We ran DLPNO-CCSD(T)/CBS//B3LYP-D4 plus ωB97M-V/SMD solvation on the aqueous cleavage of the Si-Si bond of SiH3-SiH3 (a cluster model of silicon) by HF (4 further explicit waters, etchant at 1 mol/L, associative path) (remark: this method missed its lab check; the change with temperature is unreliable; a structure keeps a stray imaginary mode) and found that its log10 of the Eyring rate constant per bond (s⁻¹) at 80 °C and 1 M etchant is -4.4.